Computed values

With PW91, we obtain for the (010) surface of In2AlP3 (Imm2) (18.2 Å film) (remark: doubtful: it includes the strain energy of another functional's geometry) a surface energy γ of 0.62 J/m2.